Simulation summary

Within DFT (r2SCAN), monoclinic BeAlF5 (space group C2/c) is found to have a magnetic moment per atom of 0.00 Bohr magnetons per atom.

Within Boltzmann equation in PET-MAD, on a structure that the potential relaxed and DFT didn't, tetragonal In2AsP (space group P-4m2) (temperature: 300) is found to have a relative coherence contribution to the lattice thermal conductivity at room temperature (BTE, machine-learned potential) of 0.10 %, a proportion of heat-carrying phonon scattering due to 4-phonon interactions at room temperature (Peierls-Boltzmann equation, machine-learning force field) of 21.7 %, a phonon mean free path at 50% cumulative lattice thermal conductivity at room temperature (BTE, machine-learning potential) of 895.9 nm, a κ_lat (a axis, 300 K, MLIP-BTE) of 38.37 W/m-K, a MLIP-based phonon thermal conductivity in the b direction at room temperature from Boltzmann transport theory of 38.37 W/m-K and a κL along c at room temperature (MLIP-BTE) of 34.81 W/m-K.